Calculated properties

## gaseous Ta(NtBu)Cl, name: (tert-butylimido)chlorotantalum
CCSD(T)//ωB97X-D3(BJ) results
remark: not checked against measurements
vertical ionisation energy (VIE): 7.10 eV
adiabatic ionization energy: 6.91 eV
vertical EA: 1.40 eV
adiabatic electron affinity EA_ad: 1.78 eV
VDE (anion): 2.02 eV

## gaseous Nb(O)Et3, name: triethyloxoniobium
B2GP-PLYP-D3(BJ)//ωB97X-D3(BJ) results
remark: not checked against measurements
vertical ionisation energy (VIE): 9.15 eV
first adiabatic ionization energy (cation relaxes to a rearranged structure): 7.84 eV
vertical EA: -0.14 eV
adiabatic electron affinity EA_ad: 0.51 eV
VDE (anion): 0.93 eV

## gaseous YCl2(NEt2), name: dichloro(diethylamido)yttrium
r²SCAN-D4//ωB97X-D3(BJ) results
remark: not checked against measurements
vertical ionisation energy (VIE): 7.84 eV
adiabatic ionization energy: 7.37 eV
vertical EA: 0.31 eV
adiabatic EA with rearrangement of the anion: 1.07 eV
anion VDE (rearranged anion structure): 1.24 eV

## gaseous NiF(iPr-amd), name: (N,N'-diisopropylacetamidinato)fluoronickel
B2GP-PLYP-D3(BJ)//ωB97X-D3(BJ) results
remark: not checked against measurements; an electronic state is unsure
vertical ionisation energy (VIE): 7.92 eV
VDE (anion): 1.85 eV

## gaseous Co(NH2)(cod), name: amido(1,5-cyclooctadiene)cobalt
B2GP-PLYP-D3(BJ)//ωB97X-D3(BJ) results
remark: not checked against measurements; spin-contaminated
vertical ionisation energy (VIE): 6.48 eV
adiabatic ionization energy: 5.74 eV
adiabatic electron affinity EA_ad: 0.26 eV
VDE (anion): 0.31 eV

## gaseous Ni(Me-amd)2, name: bis(N,N'-dimethylacetamidinato)nickel
ωB97M-V//ωB97X-D3(BJ) results
remark: not checked against measurements; far from the other functionals
vertical ionisation energy (VIE): 6.73 eV

## gaseous Nb(CF3)Cl4, name: tetrachloro(trifluoromethyl)niobium
r²SCAN-D4//ωB97X-D3(BJ) results
remark: not checked against measurements
vertical ionisation energy (VIE): 10.38 eV
adiabatic ionization energy: 8.86 eV
vertical EA: 2.45 eV
adiabatic electron affinity EA_ad: 3.01 eV
VDE (anion): 3.40 eV

## gaseous AsMe2(OSiMe3), name: dimethyl(trimethylsiloxy)arsine
r²SCAN-D4//ωB97X-D3(BJ) results
remark: not checked against measurements
vertical ionisation energy (VIE): 8.32 eV
adiabatic ionization energy: 7.80 eV

## gaseous Hf(vinyl)(NMe2)3, name: tris(dimethylamido)(vinyl)hafnium
ωB97M-V//ωB97X-D3(BJ) results
remark: not checked against measurements
vertical ionisation energy (VIE): 7.92 eV
adiabatic ionization energy: 7.15 eV

## gaseous Co(CO)2(NO)(SMe2), name: dicarbonyl(dimethyl sulfide)(nitrosyl)cobalt
B2GP-PLYP-D3(BJ)//ωB97X-D3(BJ) results
remark: not checked against measurements; the double hybrid and the other functionals disagree; an electronic state is unsure
vertical ionisation energy (VIE): 8.17 eV

## gaseous MgCp2, name: bis(cyclopentadienyl)magnesium
CCSD(T)//ωB97X-D3(BJ) results
remark: not checked against measurements
vertical ionisation energy (VIE): 8.23 eV
adiabatic ionization energy: 8.02 eV

## gaseous CrCp(NH2), name: amido(cyclopentadienyl)chromium
CCSD(T)//ωB97X-D3(BJ) results
remark: not checked against measurements
vertical ionisation energy (VIE): 6.88 eV
adiabatic ionization energy: 6.53 eV
adiabatic electron affinity EA_ad: 0.23 eV
VDE (anion): 1.16 eV

## gaseous TePh2, name: diphenyltellurium
ωB97M-V//ωB97X-D3(BJ) results
remark: not checked against measurements
vertical ionisation energy (VIE): 7.43 eV
adiabatic ionization energy: 7.33 eV

## gaseous TePhCl, name: chloro(phenyl)tellurium
r²SCAN-D4//ωB97X-D3(BJ) results
remark: not checked against measurements
vertical ionisation energy (VIE): 7.97 eV
adiabatic ionization energy: 7.69 eV
vertical EA: 0.88 eV
adiabatic electron affinity EA_ad: 1.85 eV
VDE (anion): 2.67 eV

## gaseous SeCl(NHtBu), name: (tert-butylamido)chloroselenium
CCSD(T)//ωB97X-D3(BJ) results
remark: not checked against measurements
vertical ionisation energy (VIE): 8.69 eV
adiabatic electron affinity (anion is a weakly bound complex of fragments): 1.86 eV
vertical photodetachment energy of the anion (loosely associated fragments): 3.91 eV

## gaseous SiH3(NsBu2), name: (di-sec-butylamino)silane (DSBAS)
CCSD(T)//ωB97X-D3(BJ) results
remark: not checked against measurements
vertical ionisation energy (VIE): 8.04 eV

## gaseous PdCl2(cod), name: dichloro(1,5-cyclooctadiene)palladium
r²SCAN-D4//ωB97X-D3(BJ) results
remark: not checked against measurements
vertical ionisation energy (VIE): 8.59 eV
adiabatic ionization energy: 8.36 eV
vertical EA: 1.16 eV
adiabatic EA with rearrangement of the anion: 1.65 eV
anion VDE (rearranged anion structure): 3.05 eV

## gaseous CuCp(PH3), name: (cyclopentadienyl)(phosphine)copper
CCSD(T)//ωB97X-D3(BJ) results
remark: not checked against measurements
vertical ionisation energy (VIE): 7.50 eV
adiabatic ionization energy: 7.31 eV

## gaseous FeCp(OH), name: (cyclopentadienyl)(hydroxo)iron
CCSD(T)//ωB97X-D3(BJ) results
remark: not checked against measurements
vertical ionisation energy (VIE): 8.18 eV

## gaseous Co(acac)(C4H6), name: (acetylacetonato)(butadiene)cobalt
B2GP-PLYP-D3(BJ)//ωB97X-D3(BJ) results
remark: not checked against measurements
vertical ionisation energy (VIE): 6.92 eV

## gaseous Ge(Me-amd)2, name: bis(N,N'-dimethylacetamidinato)germanium
B2GP-PLYP-D3(BJ)//ωB97X-D3(BJ) results
remark: not checked against measurements
vertical ionisation energy (VIE): 7.09 eV
adiabatic ionization energy: 6.29 eV

## gaseous MgCp2(NH3), name: amminebis(cyclopentadienyl)magnesium
r²SCAN-D4//ωB97X-D3(BJ) results
remark: not checked against measurements
vertical ionisation energy (VIE): 7.03 eV
adiabatic ionization energy: 6.88 eV

## gaseous AsMe2(NEtMe), name: (ethylmethylamino)dimethylarsine
PBE0-D3(BJ)//ωB97X-D3(BJ) results
remark: not checked against measurements
vertical ionisation energy (VIE): 7.72 eV
adiabatic ionization energy: 7.05 eV

## gaseous Al(OH)(Me-amd)2, name: bis(N,N'-dimethylacetamidinato)(hydroxo)aluminium
r²SCAN-D4//ωB97X-D3(BJ) results
remark: not checked against measurements
vertical ionisation energy (VIE): 6.90 eV
adiabatic ionization energy: 6.83 eV